crystal & space group & case & functional & remark & result \\
\hline
Ti3WC4 & Pm-3m, #221 & - & r²SCAN & - & atomic volume 10 Å^3/atom \\
Ta2SiO7 & C2 & (20-1) surface & band alignment in G0W0 (on r2SCAN's bands) & - & IP (G0W0) 8.65 eV; electron affinity χ of the lowest-energy surface from G_0W_0 3.58 eV \\
Sm3Sc3RuPd2 & P-62m, #189 & - & a learned potential, on a structure that the potential relaxed and DFT didn't & - & volume after relaxation with a machine-learning interatomic potential instead of DFT 22.79 Å^3/atom; MLFF formation energy E_form of the MLFF-optimised structure without DFT re-optimisation -0.547 eV atom⁻¹; MLIP energy above competing phases (MLIP-relaxed structure, no DFT relaxation) 41 meV/atom \\
NaAcSe2 & R-3m & - & r²SCAN & - & theoretical density 5.55 g cm⁻³; E_compound − E_competing phases -30 meV/atom; cohesive energy of the solid 4.43 eV atom⁻¹ \\
Os(0001), 90 °C, 10000 Pa & - & - & RPBE & - & energy change of the most favourable swap with the second atomic layer 0.00 eV; O + H barrier height 1.67 eV; activation barrier for OH + H 0.80 eV \\
TlInF6 & R-3, #148 & - & GGA-PBEsol & - & net spin moment 0.0 μB/atom \\
LiNiSn2 & Fm-3m, #225 & - & r2SCAN+rVV10 & - & net spin moment 0.0 μB/atom \\
GaAs containing 1×10¹³ Hg atoms/cm³ and strained by +0.6% & - & - & VASP (r2SCAN) & the next with an even envelope & next-level splitting 24.7 meV \\